non-crystalline Ga2O3, O atom (bonded to 3 Ga; 3.08 Å from the defect) at interstitial H (charge +1; as a hydroxyl; nearest metals Ga at 2.4 Å, Ga at 2.5 Å, Ga at 2.6 Å, Ga at 2.7 Å and Ga at 3.2 Å) by DFT-r2SCAN (remark: such values missed their lab check; a learned potential made the glass) -> nuclear quadrupole coupling constant C_Q of ¹⁷O 5.90 MHz, η (EFG) 0.12
amorphous InGaZnO4 quenched at 270 K/ps, O atom (bonded to 1 In, 1 Ga and 2 Zn; 2.74 Å from the defect) at interstitial H (charge +1; as a hydroxyl; nearest metals In at 2.6 Å, In at 2.7 Å, In at 2.8 Å, Ga at 2.8 Å and Zn at 2.9 Å) by DFT-r2SCAN (remark: such values missed their lab check; a learned potential made the glass; includes a lasting rearrangement of the glass) -> nuclear quadrupole coupling constant C_Q of ¹⁷O 4.66 MHz, η (EFG) 0.49
amorphous In-Zn-O with In:Zn = 1:1, O atom (bonded to 3 In; 2.07 Å from the defect) at interstitial H (charge +1; as a hydroxyl; nearest metals Zn at 2.3 Å, Zn at 2.5 Å, In at 2.7 Å, Zn at 2.7 Å and In at 2.9 Å) by DFT-r2SCAN (remark: such values missed their lab check; a learned potential made the glass; includes a lasting rearrangement of the glass) -> nuclear quadrupole coupling constant C_Q of ¹⁷O 5.13 MHz, η (EFG) 0.23
amorphous Ga-Zn-O with Ga:Zn = 1:1, O atom (bonded to 2 Ga and 1 Zn; 3.21 Å from the defect) at interstitial H (charge -1; as a hydroxyl; nearest metals Ga at 2.5 Å, Ga at 2.5 Å, Zn at 2.5 Å, Zn at 2.6 Å and Zn at 2.8 Å) by HSE06 on r2SCAN geometries (remark: such values missed their lab check; a learned potential made the glass; metals trap two of the electrons, and in HSE06 such forms are almost never as stable as charge +1) -> nuclear quadrupole coupling constant C_Q of ¹⁷O 5.88 MHz
amorphous In-Zn-O with In:Zn = 1:2, O atom (bonded to 2 In and 2 Zn at 1.90 to 2.09 Å), defect-free, melt-quenched sample 2 by HSE06 on r2SCAN geometries (remark: such values missed their lab check; a learned potential made the glass) -> nuclear quadrupole coupling constant C_Q of ¹⁷O 2.37 MHz
amorphous In-Ga-Zn oxide (In:Ga:Zn = 4:2:3), O atom (bonded to 1 Ga and 2 Zn; 2.03 Å from the defect) at an O vacancy (charge +2; the missing O was bonded to 1 In, 1 Ga and 1 Zn; nearest metals Zn at 2.1 Å, Ga at 2.4 Å, In at 2.5 Å, In at 3.0 Å and Zn at 3.0 Å) by LAK on r2SCAN geometries (remark: such values missed their lab check; a learned potential made the glass) -> nuclear quadrupole coupling constant C_Q of ¹⁷O 5.21 MHz
non-crystalline In2O3, O atom (bonded to 4 In at 2.16 to 2.25 Å), defect-free, melt-quenched sample 3 by HSE06 on r2SCAN geometries (remark: such values missed their lab check; a learned potential made the glass) -> nuclear quadrupole coupling constant C_Q of ¹⁷O -2.69 MHz
amorphous phase of In-Ga-Zn-O with 1:4:1 cation stoichiometry, O atom (bonded to 1 In and 2 Ga; 3.11 Å from the defect) at an O vacancy holding one H (charge -1; as H on metal; the missing O was bonded to 1 In and 2 Ga; nearest metals Ga at 1.7 Å, In at 1.8 Å, Ga at 2.3 Å, Ga at 3.2 Å and Ga at 3.3 Å) by LAK on r2SCAN geometries (remark: such values missed their lab check; a learned potential made the glass; metals trap two of the electrons, and in HSE06 such forms are almost never as stable as charge +1) -> nuclear quadrupole coupling constant C_Q of ¹⁷O 3.75 MHz
amorphous phase of In-Ga-Zn-O with 2:1:2 cation stoichiometry, O atom (bonded to 2 In, 1 Ga and 1 Zn at 1.90 to 2.37 Å), defect-free, melt-quenched sample 4 by DFT-r2SCAN (remark: such values missed their lab check; a learned potential made the glass) -> nuclear quadrupole coupling constant C_Q of ¹⁷O -2.76 MHz, η (EFG) 0.34
amorphous phase of In-Ga-Zn-O with 3:1:1 cation stoichiometry, O atom (bonded to 3 In; 2.98 Å from the defect) at interstitial H (charge -1; as a hydroxyl; nearest metals In at 2.6 Å, In at 2.6 Å, In at 3.2 Å, Ga at 3.3 Å and Zn at 3.7 Å) by DFT-r2SCAN (remark: such values missed their lab check; a learned potential made the glass; metals trap two of the electrons, and in HSE06 such forms are almost never as stable as charge +1) -> nuclear quadrupole coupling constant C_Q of ¹⁷O 5.16 MHz, η (EFG) 0.21
amorphous phase of In-Ga-Zn-O with 1:3:2 cation stoichiometry, O atom (bonded to 4 Zn at 1.91 to 2.01 Å), defect-free, melt-quenched sample 5 by r2SCAN with semicore states (remark: such values missed their lab check; a learned potential made the glass) -> nuclear quadrupole coupling constant C_Q of ¹⁷O 1.86 MHz
amorphous phase of In-Ga-Zn-O with 1:2:1 cation stoichiometry, O atom (bonded to 1 In, 1 Ga and 1 Zn at 1.87 to 2.20 Å), defect-free, melt-quenched sample 1 by DFT-r2SCAN (remark: such values missed their lab check; a learned potential made the glass) -> nuclear quadrupole coupling constant C_Q of ¹⁷O 4.52 MHz, η (EFG) 0.33